{"formula": "PtZn₃", "case": "(100)-oriented film, about 8 Å thick, with Pd for the outermost Pt", "xc": "DFT-HSE06", "calculated band gap [eV]": 0.0}
{"formula": "Ge₂Mo(0001) surface", "sg": "No. 180", "case": "13.5 Å film", "xc": "DFT-HSE06", "calculated band gap [eV]": 0.0, "observed": "bulk Ge2Mo (phase not stated): band gap = 0 eV (metallic, no gap)"}
{"formula": "GePdS₃", "sg": "No. 36", "case": "2D slab, 3 layers", "xc": "r²SCAN+rVV10", "remark": "doubtful: the cell may not be fully relaxed", "calculated band gap [eV]": 0.8}
{"formula": "AlTi₅Zn₄(101) surface", "sg": "No. 123", "case": "8.3 Å film", "xc": "HISS", "calculated band gap [eV]": 0.0}